Simulation summary

[HISS] tetragonal intermetallic WZnAl2 (space group I-4m2, No. 119), at a pressure of 5 GPa (remark: without LO-TO splitting): highest-frequency Γ mode without LO–TO splitting = 387 cm-1
[r²SCAN] RuRhInSn (space group F-43m) (remark: without LO-TO splitting): highest-frequency Γ mode without LO–TO splitting = 176 cm-1
[SevenNet-l3i5+D3(BJ) (machine-learned potential)] tetragonal yttrium scandium indium nitride YScIn2N4 (space group P4mm, No. 99) (remark: without LO-TO splitting): highest-frequency Γ mode without LO–TO splitting = 595 cm-1
[PBEsol+SOC] K2H2S (space group C2/c) (remark: without LO-TO splitting): highest-frequency Γ mode without LO–TO splitting = 3966 cm-1